Formula & Symmetry & System & Theory & Remark & Result \\
\hline
CrFeCl$_{3}$Br$_{3}$ & R3 & - & r2SCAN+rVV10 & doubtful & hole mass (harmonic mean over directions) 2.747 m_e \\
FeAg & R-3m & - & DFT (PBE) & - & net moment 1.41 μB per atom \\
MgZn$_{4}$S$_{5}$ & R3m & +3% biaxial strain parallel to (0001), zero out-of-plane strain & DFT (r2SCAN) & without LO-TO splitting & top optical phonon 373 cm⁻¹ \\
GaAlNP & Pmm2 & - & DFT (r2SCAN) & - & elastic Debye temperature 586.5 K \\
CdHgSeTe & P3m1 & - & SevenNet-0 (machine-learned potential) & - & shear modulus (Hill average) 8.25 GPa; Young's modulus (Hill average) 23.03 GPa; elastic constant C11 47.07 GPa; elastic constant C12 33.50 GPa; elastic constant C13 29.10 GPa; elastic constant C33 55.13 GPa \\
3R-molybdenum(IV) selenide & - & (0001) plane strained biaxially by +0.5% & rev-vdW-DF2 & - & energy relative to the unstrained cell 0.590 meV/atom; mean in-plane stress, positive in tension 1.030 GPa \\
Zn2SSe & P3m1 & +2% biaxial strain in the (0001) plane & DFT (PBE) & - & strain normal to the (0001) plane -1.141 % \\
PdRuSi & P-62m & - & PET-OMat-S (machine-learned potential) & - & lowest optical phonon at the zone centre (negative if imaginary) 53.65 cm⁻¹ \\
InPtZn & Imma & uniaxial strain ε = -1.2% along [001] & PET-OMat-S (machine-learned potential) & - & volume 17.8 Å³ per atom \\
Mg$_{2}$ZnSTe$_{2}$ & P3m1 & - & DFT (PBEsol) & - & mean electron mass 0.15 electron masses \\
Ga4P3As & Amm2 & +0.75% uniaxial strain along [100] & DFT (PBEsol) & - & energy relative to the unstrained cell 0.472 meV/atom; uniaxial stress, positive in tension 0.969 GPa \\
Rb4PtPdF12 & R-3m & -2.4% biaxial strain in the (0001) plane, other dimensions held & DFT (PBE) & - & energy relative to the unstrained cell 2.887 meV/atom; mean in-plane stress, positive in tension -0.957 GPa \\